Simulation summary

| compound | symmetry | case | functional | result |
|---|---|---|---|---|
| GdAgS2 | R-3m, No. 166 | - | MACE-MPA-0 (machine-learned potential) | bulk modulus 61 GPa |
| rock salt yttrium(III) nitride | - | -0.8% (110) biaxial strain | DFT-PBEsol | lowest optical phonon at the zone centre (negative if imaginary) 183.3 cm⁻¹ |
| IrAlO4 | Pmmn, No. 59 | - | MACE-MPA-0 (machine-learned potential) | bulk modulus 194 GPa |
| Hf2WSi3C6 | P3m1, No. 156 | - | DFT-r2SCAN | volume 13 Å³ per atom |